Calculated properties

LaGaSe<sub>2</sub> (P2<sub>1</sub>/m)
functional: r²SCAN+rVV10
electron DOS effective mass: 0.39 m_e
electron effective density of states (Nc) at 300 K: 6.2e+18 per cm³
E<sub>CB2</sub> − E<sub>CB1</sub>: 1.08 eV
hole mass: 0.30 m_e
hole DOS effective mass: 0.86 m_e
effective DOS N<sub>v</sub> (T = 300 K): 2e+19 per cm³

RbNp<sub>2</sub>Cl<sub>7</sub> (Cmmm)
functional: r²SCAN+rVV10
electron DOS effective mass: 7.4 m_e
electron effective density of states (Nc) at 300 K: 5e+20 per cm³
splitting between the lowest CB and the next like-spin CB: 0.00 eV
energy offset to the CBM of the other spin channel: 0.82 eV
hole mass: 6.4 m_e
hole DOS effective mass: 7.3 m_e